Computed values

orthorhombic BaSrMg2Zn2N4 (space group Amm2, no. 38) was studied in DFT (PBEsol) (remark: without LO-TO splitting), where its ω_max(Γ) equals 727 cm⁻¹.